Computed values

cubic ZrN (space group Fm$\bar{3}$m), neutral zirconium vacancy | PBEsol on r²SCAN geometries (remark: not checked against measurements) | E$_{form}$ vs. elemental bulk Zr 3.44 eV